Computed values

Within r2SCAN meta-GGA, RaCaGe (P4/nmm, no. 129) is found to have a germanium 4s occupation number per atom of 1.7, an occupied Ge 4s band center relative to the valence band maximum of -7.07 eV, a germanium 4p occupation number per atom of 4.4 and an occupied Ge 4p band center relative to the valence band maximum of -0.82 eV.

CaYIrGa (Amm2, no. 38) was studied in r2SCAN meta-GGA, where its gallium 4p occupation number per atom equals 2.6 and its gallium 4p band centre (filled states only, Fermi level at zero) equals -2.35 eV.

C₁₂H₁₂O₂S (P1, no. 1) was studied in r²SCAN+rVV10, where its carbon 2p occupation number per atom equals 2.8, its occupied C 2p band center relative to the valence band maximum equals -5.22 eV, its hydrogen 1s occupation number per atom equals 0.7, its occupied H 1s band center relative to the valence band maximum equals -5.83 eV, its oxygen 2p occupation number per atom equals 4.4 and its occupied O 2p band center relative to the valence band maximum equals -4.25 eV.

Within r2SCAN meta-GGA, Ta₆W₅Mo (Immm, no. 71) is found to have a tantalum 5d occupation number per atom of 4.0, a tantalum 5d band centre (filled states only, Fermi level at zero) of -2.11 eV, a tungsten 5d occupation number per atom of 5.0, a tungsten 5d band centre (filled states only, Fermi level at zero) of -2.02 eV, a molybdenum 4d occupation number per atom of 5.3 and a molybdenum 4d band centre (filled states only, Fermi level at zero) of -1.97 eV.

Within r²SCAN+rVV10, Bi₂SbSe₄ (C2/m, no. 12) is found to have a bismuth 6s occupation number per atom of 2.0, a bismuth 6s band centre (filled states only, Fermi level at zero) of -11.41 eV, a bismuth 6p occupation number per atom of 2.4, an antimony 5s occupation number per atom of 1.9, an antimony 5s band centre (filled states only, Fermi level at zero) of -9.07 eV and an antimony 5p occupation number per atom of 2.6.

C₂₄H₂₂K₂O₁₂P₄ (P-1, no. 2) was studied in r²SCAN+rVV10, where its potassium 3p occupation number per atom equals 6.0, its occupied K 3p band center relative to the valence band maximum equals -11.56 eV, its hydrogen 1s occupation number per atom equals 0.6, its occupied H 1s band center relative to the valence band maximum equals -5.98 eV, its carbon 2p occupation number per atom equals 2.9 and its occupied C 2p band center relative to the valence band maximum equals -4.35 eV.

Y₃RuZn (Fmmm, no. 69) was studied in r2SCAN meta-GGA, where its yttrium 4d occupation number per atom equals 2.1, its yttrium 4d band centre (filled states only, Fermi level at zero) equals -1.68 eV, its ruthenium 4d occupation number per atom equals 7.5, its ruthenium 4d band centre (filled states only, Fermi level at zero) equals -2.01 eV, its zinc 3d occupation number per atom equals 9.9 and its zinc 3d band centre (filled states only, Fermi level at zero) equals -7.12 eV.

Within r2SCAN meta-GGA, Sc2IrPtAl4 (Amm2) is found to have a scandium 3d occupation number per atom of 1.8, a scandium 3d band centre (filled states only, Fermi level at zero) of -2.11 eV, an iridium 5d occupation number per atom of 8.2, an iridium 5d band centre (filled states only, Fermi level at zero) of -3.07 eV, a platinum 5d occupation number per atom of 9.0 and a platinum 5d band centre (filled states only, Fermi level at zero) of -4.29 eV.

C₆H₈N₂O₂ (P2₁/c, no. 14) was studied in r²SCAN+rVV10, where its carbon 2p occupation number per atom equals 2.7, its occupied C 2p band center relative to the valence band maximum equals -5.66 eV, its hydrogen 1s occupation number per atom equals 0.6, its occupied H 1s band center relative to the valence band maximum equals -5.76 eV, its oxygen 2p occupation number per atom equals 4.5 and its occupied O 2p band center relative to the valence band maximum equals -3.00 eV.

Mo2Mn4Ga3C3 (C2/c) was studied in r2SCAN meta-GGA, where its gallium 4p occupation number per atom equals 2.3, its gallium 4p band centre (filled states only, Fermi level at zero) equals -3.79 eV, its carbon 2p occupation number per atom equals 3.3 and its carbon 2p band centre (filled states only, Fermi level at zero) equals -5.13 eV.

CuAmOSe (P4/nmm, no. 129) was studied in r2SCAN meta-GGA, where its oxygen 2p occupation number per atom equals 4.7, its oxygen 2p band centre (filled states only, Fermi level at zero) equals -4.14 eV, its selenium 4p occupation number per atom equals 4.7 and its selenium 4p band centre (filled states only, Fermi level at zero) equals -3.81 eV.

Na₄Cd₃PaO₈ (R-3m, no. 166) was studied in r2SCAN meta-GGA, where its oxygen 2p occupation number per atom equals 5.0 and its oxygen 2p band centre (filled states only, Fermi level at zero) equals -1.75 eV.

Cs3KTe2 (P-4m2) was studied in r²SCAN+rVV10, where its tellurium 5p occupation number per atom equals 5.4 and its occupied Te 5p band center relative to the valence band maximum equals -0.39 eV.

Li₂CaSi (Pmmn, no. 59) was studied in r2SCAN meta-GGA, where its silicon 3p occupation number per atom equals 4.4 and its silicon 3p band centre (filled states only, Fermi level at zero) equals -1.28 eV.

Within r2SCAN meta-GGA, Y₅Ru₃ (C2/m, no. 12) is found to have an yttrium 4d occupation number per atom of 1.9, an yttrium 4d band centre (filled states only, Fermi level at zero) of -1.85 eV, a ruthenium 4d occupation number per atom of 7.6 and a ruthenium 4d band centre (filled states only, Fermi level at zero) of -1.80 eV.

TaNbNiP (P2₁/m, no. 11) was studied in r2SCAN meta-GGA, where its phosphorus 3p occupation number per atom equals 3.7 and its phosphorus 3p band centre (filled states only, Fermi level at zero) equals -5.32 eV.